crystal & symmetry & functional & remark & result \\
\hline
Ge3N4(10-10) on top of cubic CdS(110) & - & r2SCAN+rVV10 with HSE06 band edges & - & valence offset (film less substrate) -0.140 eV; conduction offset (film less substrate) 1.57 eV \\
WB(112) on Cu2ZnGeTe4(001) & - & r2SCAN+rVV10 & this method failed a lab check: work of separation & work of separation 1.59 J/m² \\
rhombohedral MoS2(0001) on top of rhombohedral InSe(0001) & - & r2SCAN+rVV10 with HSE06 band edges & - & valence offset (film less substrate) 0.177 eV; conduction offset (film less substrate) 0.464 eV \\
Cmc21 Ag5SbS4(010) on R-3m Sb2Te3(0001), fit 2 & - & r2SCAN+rVV10 with HSE06 band edges & - & valence offset (film less substrate) -1.30 eV; conduction offset (film less substrate) -0.0350 eV \\
Ta5Si3(110) on top of AlAsO4(01-12) & - & r2SCAN+rVV10 with HSE06 band edges & this method failed a lab check: a barrier's change between two metals on one substrate & electron barrier 1.37 eV; hole barrier 4.86 eV \\
SiSe2(010) on top of PbZrO3(001) & - & r2SCAN+rVV10 with HSE06 band edges & - & valence offset (film less substrate) -1.05 eV; conduction offset (film less substrate) -1.93 eV \\
TiSi2(010) (Fddd) on top of cubic C(100) & - & r2SCAN+rVV10 with HSE06 band edges & this method failed a lab check: a barrier's change between two metals on one substrate & electron barrier 4.19 eV; hole barrier 1.12 eV \\
monolayer PdSe2 on a HfTe2 electrode & - & r2SCAN+rVV10 with HSE06 band edges & this method failed a lab check: a barrier's change between two contacts, against spectra & electron barrier 1.17 eV; hole barrier 1.07 eV \\
Cu3NbSe4(110) on SrTiO3(110), fit 2 & - & r2SCAN+rVV10 & - & work of separation 0.832 J/m²; shortest distance across 1.90 Å; interface dipole 0.257 eV \\
MgZnSe2 (magnesium zinc selenide) & No. 122 & r2SCAN & - & formation energy -1.15 eV/atom \\
SmRh(110) on top of CaO(100), fit 2 & - & r2SCAN+rVV10 with HSE06 band edges & this method failed a lab check: a barrier's change between two metals on one substrate; 4f levels left out & electron barrier 1.69 eV; hole barrier 3.62 eV \\
AlAs(110) on CaCd2P2(10-11) & - & r2SCAN+rVV10 & - & work of separation 0.514 J/m²; shortest distance across 2.46 Å; interface dipole 0.913 eV \\